Simulation summary

ordered HfSiTe0.5Se0.5 in No. 99 was studied in r2SCAN, where its single-crystal elastic constant C33 equals 29.69 GPa, its single-crystal elastic constant C44 equals 35.82 GPa, its Poisson's ratio (Voigt–Reuss–Hill average) equals 0.154, its polycrystalline P-wave velocity equals 3.684 km/s, its shear sound speed (polycrystalline) equals 2.355 km/s and its elastic-constant Debye temperature TD equals 280.1 K.

Sc2Te2S in No. 166 was studied in vdW-DF2, where its single-crystal elastic constant C33 equals 34.44 GPa, its single-crystal elastic constant C44 equals 7.78 GPa, its Poisson's ratio (Voigt–Reuss–Hill average) equals 0.267, its polycrystalline P-wave velocity equals 3.313 km/s, its shear sound speed (polycrystalline) equals 1.869 km/s and its elastic-constant Debye temperature TD equals 201.4 K.

Sc2HfN2 in No. 166 was studied in rVV10, where its single-crystal elastic constant C33 equals 265.8 GPa, its single-crystal elastic constant C44 equals 13.19 GPa and its Poisson's ratio (Voigt–Reuss–Hill average) equals 0.343.

Within HSE06, Pd2AuIn in No. 123 is found to have a single-crystal elastic constant C33 of 198.3 GPa, a single-crystal elastic constant C44 of 75.79 GPa, a Poisson's ratio (Voigt–Reuss–Hill average) of 0.331, a polycrystalline P-wave velocity of 4.116 km/s, a shear sound speed (polycrystalline) of 2.069 km/s and an elastic-constant Debye temperature TD of 270.6 K.

Within HSE06, Mo3Au2 in No. 139 is found to have a single-crystal elastic constant C33 of 288.9 GPa, a single-crystal elastic constant C44 of 99.83 GPa, a Poisson's ratio (Voigt–Reuss–Hill average) of 0.320, a polycrystalline P-wave velocity of 4.621 km/s, a shear sound speed (polycrystalline) of 2.375 km/s and an elastic-constant Debye temperature TD of 312.0 K.

Within PBEsol, Ti5Pt3 in P-4m2 is found to have a single-crystal elastic constant C33 of 381.2 GPa, a single-crystal elastic constant C44 of 74.48 GPa, a Poisson's ratio (Voigt–Reuss–Hill average) of 0.306, a polycrystalline P-wave velocity of 5.248 km/s, a shear sound speed (polycrystalline) of 2.774 km/s and an elastic-constant Debye temperature TD of 372.3 K.

Within PBEsol, Nb3Ni2 in No. 139 is found to have a single-crystal elastic constant C33 of 294.0 GPa, a single-crystal elastic constant C44 of 63.97 GPa, a direction-averaged Drude plasma frequency of 4.933 eV, a basal-plane Drude plasma energy ħω_p of 5.475 eV, a free-carrier plasma energy in the c direction of 3.610 eV and a direction-averaged resistivity scaling figure of merit (ρ0λ) of 8.857 10⁻¹⁶ Ω m².

SnGeSi4 in No. 156 was studied in r2SCAN, where its single-crystal elastic constant C33 equals 173.3 GPa, its single-crystal elastic constant C44 equals 48.24 GPa, its Poisson's ratio (Voigt–Reuss–Hill average) equals 0.231, its Vickers hardness (empirical model) equals 7.764 GPa, its polycrystalline P-wave velocity equals 6.308 km/s and its shear sound speed (polycrystalline) equals 3.733 km/s.

Within HSE06, SrCa2LaNi in No. 123 is found to have a single-crystal elastic constant C33 of 59.44 GPa, a single-crystal elastic constant C44 of 20.24 GPa, a Poisson's ratio (Voigt–Reuss–Hill average) of 0.248, a polycrystalline P-wave velocity of 3.839 km/s, a shear sound speed (polycrystalline) of 2.223 km/s and an elastic-constant Debye temperature TD of 220.5 K.

Within HSE06, Ta2Pt3 in No. 139 is found to have a single-crystal elastic constant C33 of 431.3 GPa, a single-crystal elastic constant C44 of 132.9 GPa, a Poisson's ratio (Voigt–Reuss–Hill average) of 0.301, a polycrystalline P-wave velocity of 4.585 km/s, a shear sound speed (polycrystalline) of 2.444 km/s and an elastic-constant Debye temperature TD of 323.2 K.

Within PBEsol, V8Rh in I4/mmm is found to have a single-crystal elastic constant C33 of 322.4 GPa, a single-crystal elastic constant C44 of 53.50 GPa, a Poisson's ratio (Voigt–Reuss–Hill average) of 0.366, a polycrystalline P-wave velocity of 6.407 km/s, a shear sound speed (polycrystalline) of 2.943 km/s and an elastic-constant Debye temperature TD of 420.8 K.

SrRhGe3 in I4mm was studied in HSE06, where its single-crystal elastic constant C33 equals 154.8 GPa, its single-crystal elastic constant C44 equals 35.93 GPa, its Poisson's ratio (Voigt–Reuss–Hill average) equals 0.309, its polycrystalline P-wave velocity equals 4.566 km/s, its shear sound speed (polycrystalline) equals 2.402 km/s and its elastic-constant Debye temperature TD equals 294.6 K.

Pd3Co2CuIn6 in No. 148 was studied in PBEsol, where its single-crystal elastic constant C33 equals 162.1 GPa, its single-crystal elastic constant C44 equals 54.42 GPa and its Poisson's ratio (Voigt–Reuss–Hill average) equals 0.410.

Within PBEsol, Ta3W2Cu in No. 123 is found to have a single-crystal elastic constant C33 of 324.4 GPa, a single-crystal elastic constant C44 of 65.63 GPa, a Poisson's ratio (Voigt–Reuss–Hill average) of 0.364, a polycrystalline P-wave velocity of 4.384 km/s, a shear sound speed (polycrystalline) of 2.029 km/s and an elastic-constant Debye temperature TD of 270.2 K.

Within PBEsol, Ta3W2Ti in No. 156 is found to have a single-crystal elastic constant C33 of 334.7 GPa, a single-crystal elastic constant C44 of 87.70 GPa, a direction-averaged Drude plasma frequency of 5.495 eV, a basal-plane Drude plasma energy ħω_p of 5.557 eV, a free-carrier plasma energy in the c direction of 5.370 eV and a direction-averaged resistivity scaling figure of merit (ρ0λ) of 7.575 10⁻¹⁶ Ω m².

AgMg2InO4 in No. 121 was studied in PBEsol, where its single-crystal elastic constant C33 equals 138.3 GPa, its single-crystal elastic constant C44 equals 35.31 GPa, its Poisson's ratio (Voigt–Reuss–Hill average) equals 0.395, its polycrystalline P-wave velocity equals 5.311 km/s, its shear sound speed (polycrystalline) equals 2.214 km/s and its elastic-constant Debye temperature TD equals 311.1 K.